Simulation summary

formula  space group  case  method  remark  result
SrLaAsS  R3m  -  PBEsol  -  effective mass of electrons 0.30 m₀
PbCdSn2Te4 (010) surface  C2/m  d_slab = 8.8 Å  HSE06  -  calculated bandgap energy 0.9 eV
La2Hf2O5Se2  I4/mmm  -  HSE06  -  calculated direct band gap 2.759 eV
V2RhPd2 (110) surface  I4/mmm  d_slab = 3.8 Å  PET-OMat-S (machine-learned potential)  -  surface energy 2.0 J/m²
Sc3PdAg2  P4/mmm  -  HSE06  doubtful: it includes the strain energy of another functional's geometry  E_form -0.5 eV atom⁻¹
TiCuAl2  R-3m  (11-20) surface, 5.6 Å film  r²SCAN+D3(BJ)  -  calculated bandgap energy 0.0 eV
Y2Al  Pnma  -  PBEsol  -  E_form -0.3 eV atom⁻¹
Au6ZnGa  C2/m  neutral Au vacancy (next to 8 Au, 2 Ga and 2 Zn), 32-atom cell  r2SCAN  doubtful  DOS near EF (about ±0.4 eV) 0.260 states/eV per atom